First-principles data

tetragonal Nb<sub>2</sub>RhCo<sub>2</sub>(100) in P4/mbm, 10.1-Å-thick slab by BEEF-vdW → mean density of states in a window of roughly ±0.2 eV centred on E<sub>F</sub> 1.020 states/eV per atom